Formula; Case; Functional; Remark; B-H bond length (min) [Å]; max. B-H bond distance [Å]; d(B–B) [Å]
fluorinated m-HfO₂(001) with 7.6 bridging F/nm²; "B atom (bonded to 4 H and B; 1.8 Å above the adsorbate-free surface's top heavy atom) of intact adsorbed B2H6, coverage 0.95 per nm²"; r2SCAN+rVV10; "one of several forms of this termination; the surface is metastable, as it has a lower form; at best metastable, as a reacted form is lower"; 1.18; 1.31; 1.73